DFT results

* rearranged configuration of clean monoclinic ZrO₂(001) after HCl adsorption at 11.2 molecules/nm², 1.07 nm^2 surface supercell: r2SCAN+rVV10 (remark: a rebuilt layer, which a real surface needn't reach; from a provisional projection) mean ICOHP in the starting surface of the oxygen–zirconium back bonds that remain intact, surface O subsequently bonded to 1 added H -5.81 eV, mean ICOHP per intact O–Zr back bond in the modified surface, surface O carrying 1 added H -4.25 eV